| Crystal | System | Theory | Shortest bond from adsorbate P to surface Mg [Å] | Largest change in phosphorus-hydrogen bond length on adsorption [Å] |
|---|---|---|---|---|
| adsorbed PH<sub>3</sub> on clean MgO(100) | intact molecule, surface coverage 0.71 nm^-2 | r²SCAN+rVV10 | 2.87 | -0.003 |